DFT results

[r²SCAN] CuAl2-type FeSn2, substitutional Nb impurity at the Fe site (Nb_Fe), 12.5% Nb substitution (remark: not the ground state): near-Fermi-level density of states (DOS, window half-width ≈ 0.4 eV) = 0.535 states/eV per atom, spin polarisation in the vicinity of the Fermi level = -22.02 %, total magnetic moment per cell = 14.9 μB, maximum atom-resolved spin moment = 2.612 μB
[HSE06] Y4As3Te in Pmmm, substitutional Se impurity at the Te site (Se_Te), sublattice concentration 1/4: near-Fermi-level density of states (DOS, window half-width ≈ 0.4 eV) = 0.208 states/eV per atom
[PBEsol] MgCu2O4 in Imma, neutral Mg on the Cu site (Mg_Cu) (6-fold site), 28-site supercell: near-Fermi-level density of states (DOS, window half-width ≈ 0.4 eV) = 0.718 states/eV per atom, spin polarisation in the vicinity of the Fermi level = -21.51 %, total magnetic moment per cell = 3.648 μB, maximum atom-resolved spin moment = 0.513 μB
[HSEsol] Ta5W3 in P4/mmm: near-Fermi-level density of states (DOS, window half-width ≈ 0.4 eV) = 0.761 states/eV per atom
[r2SCAN+SOC] kotulskite (PdTe) in P63/mmc, Hf substituting for Pd, 1 in 16: near-Fermi-level density of states (DOS, window half-width ≈ 0.4 eV) = 0.537 states/eV per atom
[PBEsol] Rh2ZnGe in P4/mmm: near-Fermi-level density of states (DOS, window half-width ≈ 0.4 eV) = 0.409 states/eV per atom
[HSE06] CuAl2-type Ta2Ni in I4/mcm, As substituting for Ni, 1 in 8: near-Fermi-level density of states (DOS, window half-width ≈ 0.4 eV) = 0.596 states/eV per atom
[r2SCAN+SOC] ScZr2Au6 in C2/m, neutral Zr on the Au site (Zr_Au) (next to 5 Au, 1 Sc and 4 Zr), 27-site supercell: near-Fermi-level density of states (DOS, window half-width ≈ 0.4 eV) = 0.519 states/eV per atom
[TM] TiTaRuCo in Pmmm, substitutional W impurity at the Ta site (W_Ta), sublattice concentration 1/8: near-Fermi-level density of states (DOS, window half-width ≈ 0.4 eV) = 0.597 states/eV per atom, spin polarisation in the vicinity of the Fermi level = 37.84 %, total magnetic moment per cell = 13.83 μB, maximum atom-resolved spin moment = 1.460 μB
[r²SCAN] La2Pt4Ga3Al in P-4m2, Ba substituting for La, 1 in 8: near-Fermi-level density of states (DOS, window half-width ≈ 0.4 eV) = 0.644 states/eV per atom
[PBEsol] TiCoSn in P6_3/mmc, neutral Ti on the Co site (Ti_Co), 36-site supercell: near-Fermi-level density of states (DOS, window half-width ≈ 0.4 eV) = 0.880 states/eV per atom
[PBEsol] CsNaSb in I4/mmm, As substituting for Sb, 1 in 10: near-Fermi-level density of states (DOS, window half-width ≈ 0.4 eV) = 0.260 states/eV per atom
[HSE06] Hf6InN in R-3, substitutional P impurity at the N site (P_N), sublattice concentration 1/4: near-Fermi-level density of states (DOS, window half-width ≈ 0.4 eV) = 0.582 states/eV per atom
[r2SCAN+rVV10+SOC] Sc6FeZn5 in C2/m, substitutional Y impurity at the Sc site (Y_Sc) (next to 1 Fe, 6 Sc and 7 Zn), sublattice concentration 1/12: near-Fermi-level density of states (DOS, window half-width ≈ 0.4 eV) = 0.614 states/eV per atom
[rev-vdW-DF2] rock-salt ZrC in Fm-3m, Mo substituting for Zr, 1 in 16: near-Fermi-level density of states (DOS, window half-width ≈ 0.4 eV) = 0.239 states/eV per atom
[LDA] 1T-TaS2, substitutional Na impurity at the Ta site (Na_Ta), 25% Na substitution: near-Fermi-level density of states (DOS, window half-width ≈ 0.4 eV) = 0.309 states/eV per atom